Calculations on InGa2BP3Sb (Amm2) with AM05 yield a mixing energy relative to In₃BP₃Sb and Ga₃BP₃Sb in the Amm2 structure of 1.067 meV atom⁻¹.